r2SCAN+rVV10 predicts that the (110) surface plane of defect chalcopyrite cadmium thiogallate has an ionization energy of 6.41 eV. r²SCAN gives the (100) surface plane of Sn2Zr3S8 (space group C2/m, no. 12) an ionization energy of 5.34 eV. r2SCAN+rVV10 gives the (102) surface of ZnAl2GeN4 (space group I-42m) an ionization energy of 5.37 eV. r2SCAN+rVV10 gives the (001) surface plane of HfGeSe3 (space group Pnma, no. 62) an ionization energy of 5.43 eV. r2SCAN+rVV10 gives the (0001) surface plane of SnZrO3 (space group R-3, no. 148) an ionization energy of 5.28 eV. r²SCAN predicts that the (02-1) surface of Sr8Zr7RuO24 (space group P-1) has an ionization energy of 3.22 eV. r2SCAN+rVV10 predicts that the (101) surface plane of Zn2BaSb2 (space group Pnma, no. 62) has an ionization energy of 3.42 eV. r2SCAN+rVV10 predicts that the (201) surface plane of Tl3KSe2 (space group C2/m, no. 12) has an ionization energy of 3.49 eV. r2SCAN+rVV10 predicts that the (10-2) surface plane of SrSb2 (space group P2_1/m, no. 11) has an ionization energy of 3.50 eV. r2SCAN+rVV10 predicts that the (110) surface of Cd2TeS (space group Pna21) has an ionization energy of 5.89 eV. r2SCAN+rVV10 gives the (110) surface of Ga2TeS2 (space group I41md) an ionization energy of 5.72 eV. r²SCAN predicts that the (100) surface plane of HfCs2O3 (space group Cmc2_1, no. 36) has an ionization energy of 3.54 eV. r²SCAN gives the (100) surface plane of LaSrCl5 (space group C2/c, no. 15) an ionization energy of 7.38 eV. r2SCAN+rVV10 gives the (111) surface plane of TaBiBa2O6 (space group C2/m, no. 12) an ionization energy of 5.73 eV. r²SCAN predicts that the (101) surface plane of Ga2BeSm2O7 (space group P-42_1m, no. 113) (remark: 4f levels left out) has an ionization energy of 6.16 eV. r²SCAN predicts that the (010) surface plane of cadmium pyrotantalate (space group C2/m, no. 12) has an ionization energy of 6.94 eV.